According to LC-ωPBE-D3(BJ)/SMD//B3LYP-D4, the splitting of NbO(OH)2-ONbO(OH)2 (Nb2O5 model cluster) at the Nb–O bond by H2O2 (its O–O bond remaining unbroken) under aqueous conditions (3 additional explicit water molecules, 1 M etchant, alternative to the lowest pathway found, incoming group binds to the metal first) (remark: this method missed its lab check; the metal has fewer neighbors than in many solids, so may react far more easily than its film; the metal may hold too few waters; ωB97M-V's barriers on metals are below measured ones; forms with a further bridge, which can be much lower, were left out) has a Gibbs energy of activation at 25 °C taken as the largest increase from the reactants or any preceding minimum of 48.9 kJ/mol. According to ωB97M-V/C-PCM//B3LYP-D4, Si–N bond cleavage in the silicon nitride cluster model Si(OH)3-NHSi(OH)3 by F⁻ with NH4⁺ in aqueous solution (with 3 extra water molecules treated explicitly, 1 mol L⁻¹ preassembled etchant, via an associative pathway) (remark: this method missed its lab check; ωB97M-V's Si-N barriers are far below those from measured etch rates) has a Gibbs energy of activation at 25 °C taken as the largest increase from the reactants or any preceding minimum of 31.9 kJ/mol and a log₁₀(k_TST/s⁻¹) per bond (25 °C, [preassociated etchant] = 1 M) of 7.2. According to ωB97M-V/SMD//B3LYP-D4, scission of the Ge-F bond of Ge(OH)3-F by HF with H3O⁺ in water (with 3 extra water molecules treated explicitly, 1 mol L⁻¹ preassembled etchant, via an associative pathway) (remark: this method missed its lab check) has a free energy of activation ΔG_act (25 °C, max. rise from reactants or any prior minimum, even off-path) of 35.7 kJ/mol and a log₁₀(k_TST/s⁻¹) per bond (25 °C, [preassociated etchant] = 1 M) of 6.5. According to r2SCAN-D4/SMD//B3LYP-D4, Si–N bond cleavage in the silicon nitride cluster model Si(NHSiH3)2(NH2)-NH2 by HF with H3PO4 in aqueous solution (with 3 extra water molecules treated explicitly, 1 mol L⁻¹ preassembled etchant, via an associative pathway) (remark: this method missed its lab check; ωB97M-V's Si-N barriers are far below those from measured etch rates) has a Gibbs energy of activation at 25 °C taken as the largest increase from the reactants or any preceding minimum of 43.1 kJ/mol and a log₁₀(k_TST/s⁻¹) per bond (25 °C, [preassociated etchant] = 1 M) of 5.2. According to ωB97M-V/C-PCM//B3LYP-D4, the aqueous cleavage of the Si-O bond of Si(C(CH3)3)(CH3)2-OSiH3 (a cluster model of a silylated oxide or low-k film) by F⁻ (3 additional explicit H₂O, etchant at 1 mol L⁻¹, associative reaction path) (remark: this method missed its lab check) has a Gibbs energy of activation at 25 °C taken as the largest increase from the reactants or any preceding minimum of 104.3 kJ/mol and a log₁₀(k_TST/s⁻¹) per bond (25 °C, [etchant] = 1 M) of -5.5. According to ωB97M-V/SMD//B3LYP-D4, the splitting of YCl2(H2O)-OY(OH)2(H2O) (Y2O3 model cluster) at the Y–O bond by H2O2 (its O–O bond remaining unbroken) under aqueous conditions (3 additional explicit waters, etchant concentration 1 mol/L, via initial coordination of the entering group to the metal) (remark: this method missed its lab check; the metal has fewer neighbors than in many solids, so may react far more easily than its film; the metal may hold too few waters; ωB97M-V's barriers on metals are below measured ones; forms with a further bridge, which can be much lower, were left out) has a Gibbs energy of activation at 25 °C taken as the largest increase from the reactants or any preceding minimum of 49.8 kJ/mol and a log₁₀(k_TST/s⁻¹) per bond (25 °C, [etchant] = 1 M) of 4.1. At the r2SCAN-D4/SMD//B3LYP-D4 level, the aqueous cleavage of the Ti-N bond of Ti(NH2)3-NHTi(NH2)3 (a cluster model of a nitrogen-rich nitride of Ti) by water (hydrolysis pathway, in pure water, 3 extra water molecules treated explicitly) (remark: this method missed its lab check; the metal has fewer neighbors than in many solids, so may react far more easily than its film; the metal may hold too few waters; ωB97M-V's barriers on metals are below measured ones; forms with a further bridge, which can be much lower, were left out) shows a Gibbs energy of activation at 25 °C taken as the largest increase from the reactants or any preceding minimum of 22.0 kJ/mol and a log10 of the Eyring rate constant per bond (s⁻¹) in pure water at 25 °C of 8.9. According to ωB97M-V/SMD//B3LYP-D4, the oxidative reaction of H2O2 with the Si–H bond of the silicon model cluster SiH(SiH3)2–H in aqueous medium (2 more waters included explicitly, 1 mol dm⁻³ etchant, oxidation proceeds stepwise) (remark: this method missed its lab check) has a Gibbs energy of activation at 25 °C taken as the largest increase from the reactants or any preceding minimum of 142.3 kJ/mol, a log₁₀(k_TST/s⁻¹) per bond (25 °C, [etchant] = 1 M) of -12.1 and a log10 of the bimolecular Eyring rate constant per bond (L mol⁻¹ s⁻¹, 25 °C, dilute limit) of -12.1. At the LC-ωPBE-D3(BJ)/SMD//B3LYP-D4 level, Si–Si bond scission in SiF3-Si(SiH3)2GeH3 (SiGe cluster model) by aqueous F⁻ (3 additional explicit water molecules, 1 M etchant, associative pathway, not the lowest path found) (remark: this method missed its lab check; rough, as a constrained structure stands in for a saddle) shows a Gibbs energy of activation at 25 °C taken as the largest increase from the reactants or any preceding minimum of 66.1 kJ/mol. According to ωB97M-V/SMD//B3LYP-D4, the cleavage of the Si–N bond of the silicon nitride cluster model Si(NH2)2(OH)-NHSiH3 by H3PO4 in aqueous solution (2 additional explicit H₂O, etchant at 1 mol L⁻¹, associative reaction path) (remark: this method missed its lab check; probably overstates the barrier, as another protonated group would leave first; another path, with a much lower barrier, may be taken instead; ωB97M-V's Si-N barriers are far below those from measured etch rates) has a Gibbs energy of activation at 25 °C taken as the largest increase from the reactants or any preceding minimum of 46.0 kJ/mol and a log₁₀(k_TST/s⁻¹) per bond (25 °C, [etchant] = 1 M) of 4.7. According to ωB97M-V/C-PCM//B3LYP-D4, the aqueous cleavage of the Si-O bond of Si(OH)3-OPO(OH)2 (a cluster model of phosphosilicate glass) by HF2⁻ with NH4⁺ (with 3 extra water molecules treated explicitly, 1 mol L⁻¹ preassembled etchant, via an associative pathway) (remark: this method missed its lab check) has a Gibbs energy of activation at 25 °C taken as the largest increase from the reactants or any preceding minimum of 35.3 kJ/mol and a log₁₀(k_TST/s⁻¹) per bond (25 °C, [preassociated etchant] = 1 M) of 6.6. According to ωB97M-V/SMD//B3LYP-D4, the aqueous cleavage of the Si-O bond of Si(OH)3-OGe(OH)3 (a cluster model of SiGe's oxide) by two HF (3 further explicit waters, etchant at 1 mol/L, its parts already together, associative path) (remark: this method missed its lab check; a lower path may exist) has a Gibbs energy of activation at 25 °C taken as the largest increase from the reactants or any preceding minimum of 51.0 kJ/mol and a log₁₀(k_TST/s⁻¹) per bond (25 °C, [preassociated etchant] = 1 M) of 3.9.